Calculated properties

binary-encounter-Bethe (BEB) theory on Hartree-Fock orbitals with an ωB97M-V threshold gives gaseous CoH(CO) (name: carbonylhydridocobalt) (remark: not checked against measurements; Hartree-Fock's electronic state may differ from DFT's) an electron-impact ionization rate coefficient (Maxwellian electrons, kT = 2 eV) of 2.9e-16 m³/s, an electron-impact ionization rate coefficient (Maxwellian electrons, kT = 3 eV) of 1.9e-15 m³/s, an electron-impact ionization rate coefficient (Maxwellian electrons, kT = 5 eV) of 1e-14 m³/s and an electron-impact ionization rate coefficient (Maxwellian electrons, kT = 10 eV) of 4.6e-14 m³/s.
binary-encounter-Bethe (BEB) theory on Hartree-Fock orbitals with an ωB97M-V threshold predicts that gaseous LuF (name: lutetium monofluoride) (remark: not checked against measurements; Hartree-Fock's electronic state may differ from DFT's) has an electron-impact ionization rate coefficient (Maxwellian electrons, kT = 2 eV) of 1e-15 m³/s, an electron-impact ionization rate coefficient (Maxwellian electrons, kT = 3 eV) of 4.7e-15 m³/s, an electron-impact ionization rate coefficient (Maxwellian electrons, kT = 5 eV) of 1.8e-14 m³/s and an electron-impact ionization rate coefficient (Maxwellian electrons, kT = 10 eV) of 5.8e-14 m³/s.
binary-encounter-Bethe (BEB) theory on Hartree-Fock orbitals with an ωB97M-V threshold predicts that gaseous MeCHO (name: acetaldehyde) (remark: not checked against measurements) has an electron-impact ionization rate coefficient (Maxwellian electrons, kT = 2 eV) of 8.8e-17 m³/s, an electron-impact ionization rate coefficient (Maxwellian electrons, kT = 3 eV) of 7.8e-16 m³/s, an electron-impact ionization rate coefficient (Maxwellian electrons, kT = 5 eV) of 5.8e-15 m³/s and an electron-impact ionization rate coefficient (Maxwellian electrons, kT = 10 eV) of 3.5e-14 m³/s.
binary-encounter-Bethe (BEB) theory on Hartree-Fock orbitals with an ωB97M-V threshold gives gaseous Mo(PhEt)2 (name: bis(ethylbenzene)molybdenum) (remark: not checked against measurements; Hartree-Fock's electronic state may differ from DFT's) an electron-impact ionization rate coefficient (Maxwellian electrons, kT = 2 eV) of 8.2e-15 m³/s, an electron-impact ionization rate coefficient (Maxwellian electrons, kT = 3 eV) of 3e-14 m³/s, an electron-impact ionization rate coefficient (Maxwellian electrons, kT = 5 eV) of 1.1e-13 m³/s and an electron-impact ionization rate coefficient (Maxwellian electrons, kT = 10 eV) of 3.9e-13 m³/s.
binary-encounter-Bethe (BEB) theory on Hartree-Fock orbitals with an ωB97M-V threshold gives gaseous Fe(CO)4(NCMe) (name: (acetonitrile)tetracarbonyliron) (remark: not checked against measurements; its ionization threshold is unsure; Hartree-Fock's electronic state may differ from DFT's) an electron-impact ionization rate coefficient (Maxwellian electrons, kT = 2 eV) of 7.6e-16 m³/s, an electron-impact ionization rate coefficient (Maxwellian electrons, kT = 3 eV) of 3.9e-15 m³/s, an electron-impact ionization rate coefficient (Maxwellian electrons, kT = 5 eV) of 2e-14 m³/s and an electron-impact ionization rate coefficient (Maxwellian electrons, kT = 10 eV) of 1.1e-13 m³/s.
binary-encounter-Bethe (BEB) theory on Hartree-Fock orbitals with an ωB97M-V threshold predicts that gaseous C2H5I (name: iodoethane) (remark: not checked against measurements) has an electron-impact ionization rate coefficient (Maxwellian electrons, kT = 2 eV) of 6.3e-16 m³/s, an electron-impact ionization rate coefficient (Maxwellian electrons, kT = 3 eV) of 4.1e-15 m³/s, an electron-impact ionization rate coefficient (Maxwellian electrons, kT = 5 eV) of 2.2e-14 m³/s and an electron-impact ionization rate coefficient (Maxwellian electrons, kT = 10 eV) of 9.4e-14 m³/s.
binary-encounter-Bethe (BEB) theory on Hartree-Fock orbitals with an ωB97M-V threshold gives gaseous IrCp(CO)(CNMe) (name: carbonyl(cyclopentadienyl)(methyl isocyanide)iridium) (remark: not checked against measurements; Hartree-Fock's electronic state may differ from DFT's) an electron-impact ionization rate coefficient (Maxwellian electrons, kT = 2 eV) of 1.5e-15 m³/s, an electron-impact ionization rate coefficient (Maxwellian electrons, kT = 3 eV) of 8e-15 m³/s, an electron-impact ionization rate coefficient (Maxwellian electrons, kT = 5 eV) of 4e-14 m³/s and an electron-impact ionization rate coefficient (Maxwellian electrons, kT = 10 eV) of 1.8e-13 m³/s.
binary-encounter-Bethe (BEB) theory on Hartree-Fock orbitals with an ωB97M-V threshold gives gaseous Si(OH)(OtBu)3 (name: tris(tert-butoxy)(hydroxy)silane) (remark: not checked against measurements) an electron-impact ionization rate coefficient (Maxwellian electrons, kT = 2 eV) of 3.9e-16 m³/s, an electron-impact ionization rate coefficient (Maxwellian electrons, kT = 3 eV) of 4.2e-15 m³/s, an electron-impact ionization rate coefficient (Maxwellian electrons, kT = 5 eV) of 3.6e-14 m³/s and an electron-impact ionization rate coefficient (Maxwellian electrons, kT = 10 eV) of 2.2e-13 m³/s.
binary-encounter-Bethe (BEB) theory on Hartree-Fock orbitals with an ωB97M-V threshold gives gaseous SiCpMe2 (name: (cyclopentadienyl)dimethylsilicon) (remark: not checked against measurements) an electron-impact ionization rate coefficient (Maxwellian electrons, kT = 2 eV) of 1.1e-15 m³/s, an electron-impact ionization rate coefficient (Maxwellian electrons, kT = 3 eV) of 6.2e-15 m³/s, an electron-impact ionization rate coefficient (Maxwellian electrons, kT = 5 eV) of 3.3e-14 m³/s and an electron-impact ionization rate coefficient (Maxwellian electrons, kT = 10 eV) of 1.5e-13 m³/s.
binary-encounter-Bethe (BEB) theory on Hartree-Fock orbitals with an ωB97M-V threshold predicts that gaseous SnH2(NMe2)2 (name: bis(dimethylamido)dihydridotin) (remark: not checked against measurements) has an electron-impact ionization rate coefficient (Maxwellian electrons, kT = 2 eV) of 7e-16 m³/s, an electron-impact ionization rate coefficient (Maxwellian electrons, kT = 3 eV) of 4.7e-15 m³/s, an electron-impact ionization rate coefficient (Maxwellian electrons, kT = 5 eV) of 2.8e-14 m³/s and an electron-impact ionization rate coefficient (Maxwellian electrons, kT = 10 eV) of 1.4e-13 m³/s.
binary-encounter-Bethe (BEB) theory on Hartree-Fock orbitals with an ωB97M-V threshold predicts that gaseous Ta(O)Me2 (name: dimethyloxotantalum) (remark: not checked against measurements; Hartree-Fock's electronic state may differ from DFT's) has an electron-impact ionization rate coefficient (Maxwellian electrons, kT = 2 eV) of 4.1e-16 m³/s, an electron-impact ionization rate coefficient (Maxwellian electrons, kT = 3 eV) of 2.7e-15 m³/s, an electron-impact ionization rate coefficient (Maxwellian electrons, kT = 5 eV) of 1.7e-14 m³/s and an electron-impact ionization rate coefficient (Maxwellian electrons, kT = 10 eV) of 8.3e-14 m³/s.
binary-encounter-Bethe (BEB) theory on Hartree-Fock orbitals with an ωB97M-V threshold gives gaseous CBrI3 (name: bromotriiodomethane) (remark: not checked against measurements) an electron-impact ionization rate coefficient (Maxwellian electrons, kT = 2 eV) of 9.9e-16 m³/s, an electron-impact ionization rate coefficient (Maxwellian electrons, kT = 3 eV) of 7.2e-15 m³/s, an electron-impact ionization rate coefficient (Maxwellian electrons, kT = 5 eV) of 4.1e-14 m³/s and an electron-impact ionization rate coefficient (Maxwellian electrons, kT = 10 eV) of 1.8e-13 m³/s.
binary-encounter-Bethe (BEB) theory on Hartree-Fock orbitals with an ωB97M-V threshold predicts that gaseous ClF4 (name: chlorine tetrafluoride) (remark: not checked against measurements) has an electron-impact ionization rate coefficient (Maxwellian electrons, kT = 2 eV) of 1.1e-17 m³/s, an electron-impact ionization rate coefficient (Maxwellian electrons, kT = 3 eV) of 1.8e-16 m³/s, an electron-impact ionization rate coefficient (Maxwellian electrons, kT = 5 eV) of 2.3e-15 m³/s and an electron-impact ionization rate coefficient (Maxwellian electrons, kT = 10 eV) of 2.2e-14 m³/s.
binary-encounter-Bethe (BEB) theory on Hartree-Fock orbitals with an ωB97M-V threshold predicts that gaseous ZnCl (name: zinc monochloride) (remark: not checked against measurements) has an electron-impact ionization rate coefficient (Maxwellian electrons, kT = 2 eV) of 2.6e-16 m³/s, an electron-impact ionization rate coefficient (Maxwellian electrons, kT = 3 eV) of 1.9e-15 m³/s, an electron-impact ionization rate coefficient (Maxwellian electrons, kT = 5 eV) of 1.1e-14 m³/s and an electron-impact ionization rate coefficient (Maxwellian electrons, kT = 10 eV) of 5.1e-14 m³/s.
binary-encounter-Bethe (BEB) theory on Hartree-Fock orbitals with an ωB97M-V threshold gives gaseous CH2CHO (name: vinoxy radical) (remark: not checked against measurements) an electron-impact ionization rate coefficient (Maxwellian electrons, kT = 2 eV) of 7.9e-17 m³/s, an electron-impact ionization rate coefficient (Maxwellian electrons, kT = 3 eV) of 7.3e-16 m³/s, an electron-impact ionization rate coefficient (Maxwellian electrons, kT = 5 eV) of 5.4e-15 m³/s and an electron-impact ionization rate coefficient (Maxwellian electrons, kT = 10 eV) of 3.2e-14 m³/s.
binary-encounter-Bethe (BEB) theory on Hartree-Fock orbitals with an ωB97M-V threshold gives gaseous NO3 (name: the neutral radical of the nitrato ligand) (remark: not checked against measurements; its ionization threshold is unsure) an electron-impact ionization rate coefficient (Maxwellian electrons, kT = 2 eV) of 1.6e-17 m³/s, an electron-impact ionization rate coefficient (Maxwellian electrons, kT = 3 eV) of 2.4e-16 m³/s, an electron-impact ionization rate coefficient (Maxwellian electrons, kT = 5 eV) of 2.5e-15 m³/s and an electron-impact ionization rate coefficient (Maxwellian electrons, kT = 10 eV) of 2e-14 m³/s.